Computed values

amorphous InGaZnO4 generated with a cooling rate of 3 K/ps, Zn atom (bonded to 4 O; 3.35 Å from the defect) at interstitial H (charge -1; as a hydroxyl; nearest metals Ga at 2.4 Å, Zn at 2.5 Å, Zn at 2.6 Å, In at 2.7 Å and In at 2.8 Å); LAK on r²SCAN geometries (remark: such values missed their lab check; a learned potential made the glass; metals trap two of the electrons, and in HSE06 such forms are almost never as stable as charge +1; includes a lasting rearrangement of the glass); C_Q(⁶⁷Zn) 27.1 MHz